formula	case	functional	remark	initial-state energy relative to the isolated neutral site and gas-phase NH3 [eV]	energy of the transition state with respect to the neutral site plus free NH3 [eV]	final-state energy, E_FS, with the bare neutral site and NH3 in the gas phase as the energy zero [eV]
an O vacancy near the interface of SiO2 on Si(001) (model 2)	1.4 Å into the Si from interface 1, total charge 0, reaction: Si-Si + NH3 → Si-NH2 + H-Si	HSE	one path at one site in one model; the bonds that change differ from those named; may include a change elsewhere in the stack; not checked against measurements	0.09	1.40	0.56
an O vacancy near the interface of HfO2/SiO2 on Si(001)	0.3 Å into the Si from interface 1, the upper (001) face of Si against SiO2, total charge 0, reaction: Si-Si + NH3 → Si-NH2 + H-Si	r2SCAN+rVV10	one path at one site in one model; not checked against measurements	-2.12	1.70	0.37